DFT results

At the r²SCAN level, Ni3Sb2Se2(101) in C2/m, No. 12 (spin-unpolarized) shows a surface energy of 0.46 J/m2.
According to r2SCAN+rVV10, the (10-1) surface of TlPb2Cl4F3 in C2/m (remark: perhaps lowered by a distortion) has a surface energy of 0.18 J/m2.
According to r²SCAN, GaAl3O6(01-12) in R3, No. 146 has a surface energy of 1.85 J/m2.
According to r2SCAN+rVV10, the (0001) surface of Mg2ZnI6 in P-31m has a surface energy of 0.10 J/m2.